According to ωB97X-D3(BJ), the reactant complex of the gas-phase reaction Si(CH3)2(N(CH3)2)2 + Si(NH2)(OSiH3)3 → Si(CH3)2(NH2)(N(CH3)2) + Si(OSiH3)3(N(CH3)2) (singlet; second reactant: a molecular model of an amino group on oxide; surface modeled: silicon oxynitride) has a Si-N distance (shorter bond that the reaction breaks) of 1.69 Å, a Si-N Mayer bond order (shorter bond that the reaction breaks) of 1.35, a Si-N distance (longer bond that the reaction breaks) of 1.75 Å, a Si-N Mayer bond order (longer bond that the reaction breaks) of 0.96, a r(Si–N) for the shorter of the bonds formed in the reaction of 4.02 angstrom and a bond order from Mayer analysis of the shorter Si–N bond formed on going from reactants to products of 0.00. At the rev-vdW-DF2 on r2SCAN+rVV10 geometries level, one CH4 molecule in amorphous GeSe2 (at one cell's lowest site, centred 1.9 Å from the nearest atom of the undisturbed glass, closest contact H to Se 2.99 Å) (remark: not checked against measurements; a learned potential made the glass; counted from a lower form of the glass) shows a gas insertion energy E_ins (w.r.t. the free gas, negative for binding) of -0.24 eV. At the ωB97X-D3(BJ) level, the gas-phase protolysis YCp3 + HI → YCp2I + CpH shows a r_Y–I (new bond in product 1) of 2.84 angstrom, a Mayer bond order of the new Y-I bond in the first product of 0.93, a Hirshfeld partial charge on the Y atom of the first product of 0.55 e, a r_H–C (new bond in product 2) of 1.11 angstrom and a Mayer bond order of the second product's new hydrogen–carbon bond of 0.92. At the r2SCAN on r2SCAN+rVV10 geometries level, a Si atom (bonded to H and 3 N) of intact adsorbed SiH(NMe2)3 on clean (110) surface of GaAs (surface coverage 0.74 nm⁻²) shows a ground-state q_Bader(Si) of 2.95 e, a Bader charge on Si in the core-hole state, including the charge of the hole of 2.71 e and a screening electrons gained by the adsorbate with the core hole (Bader count, which overstates charge transfer) of 0.16.